{"formula": "GaN(10-10) with coadsorbed OH (one on each surface Ga) and H (one on each surface N)", "case": "etch step *Ga + *NH + HF(g) + H2O(g) → *Ga-F + *NH-H + H2O(g) (HF splitting its H-F bond over Ga and NH, with H2O as the proton's relay), in-plane cell area of 0.99 nm²", "xc": "r²SCAN+rVV10", "vibrational zero-point term in the energy of co-adsorption of both unreacted molecules [eV]": 0.17}
{"formula": "NH2/NH-terminated β-Si3N4(0001) (6.0 NH2/nm², 6.0 NH/nm²)", "case": "etch step (*N)2(*NH)SiCl + HF(g) + H2O(g) → (*N)2(*NH)SiF + HCl(g) + H2O(g) (HF replacing Cl, with H2O as the proton's relay), in-plane cell area of 1.50 nm²", "xc": "r²SCAN+rVV10", "vibrational zero-point term in the energy of co-adsorption of both unreacted molecules [eV]": 0.16}
{"formula": "wurtzite-phase ZnO(0001) after fluorination, with 5.6 bridging F per nm²", "case": "etch step *ZnF + *O + HF(g) + H2O(g) → *ZnF-F + *O-H + H2O(g), where F is shared with Zn and Zn (HF splitting its H-F bond over ZnF and O, with H2O as the proton's relay), O–Zn = 1.94/2.01/2.04/2.05 Å for one O of the site before the step, 1.08 nm² supercell", "xc": "r²SCAN+rVV10", "remark": "the polar slab has an unscreened field", "vibrational zero-point term in the energy of co-adsorption of both unreacted molecules [eV]": 0.19, "zero-point energy correction to the reaction energy from separated reactants to separated products [eV]": 0.11}
{"formula": "fluorinated bixbyite In2O3(111), with 10.1 F per nm²", "case": "etch step *InF3 + *O + HF(g) + HF(g) → *InF3-F + *O-H + HF(g) (HF splitting its H-F bond over InF3 and O, with a second HF as the proton's relay), at a site with one In that starts bonded to O at 2.09, O at 2.17, O at 2.29, F at 2.11, F at 2.16 and F at 2.24 Å, 1.78 nm² cell", "xc": "r²SCAN+rVV10", "remark": "the surface has many forms, and lower ones may exist", "vibrational zero-point term in the energy of co-adsorption of both unreacted molecules [eV]": 0.12}